First-principles data

Compound	Symmetry	Case	Theory	Remark	Result
InGaAlAs3	#156	Sn at the As position (next to 1 Al and 3 Ga), 1 out of 12	r2SCAN	-	theoretical widest gap in the density of states around E_F 0.413 eV; theoretical E_gap (HOMO-LUMO) 0.000 eV
Cd3S2Te	Fdd2	Bi substituting for Te, 1 in 4	PBEsol	-	theoretical E_gap (HOMO-LUMO) 0.000 eV
Y8O3N3	#21	-	optB88-vdW	doubtful: it includes the strain energy of another functional's geometry	enthalpy of formation -2.4 eV/atom
MgTbNi	Cmcm	-	r2SCAN	-	cell volume per atom 21 Å³/atom